Calculated properties

formula & case & method & remark & result \\
\hline
wurtzite GaN with Ca on 4.17% of the cation sites and Ti on 4.17% of the cation sites & stress-free, one quasi-random Ga44Ca2Ti2N48 cell & r²SCAN & not checked against measurements & electromechanical coupling kt² 1.9 % \\
cubic diamond (C) & (V_C + V_C) complex, charge +1, spin 1/2, about Cs symmetry, nucleus: C with 3 C at 1.49 to 1.51 Å, 3.1 Å from the atom with the most spin & HSE & may be spin-contaminated & principal ¹³C hyperfine value (smallest in size) -40.7 MHz; principal ¹³C hyperfine value (middle in size) -41.8 MHz; principal ¹³C hyperfine value (largest in size) -114 MHz; core-polarization part of the isotropic ¹³C hyperfine coupling 28.8 MHz \\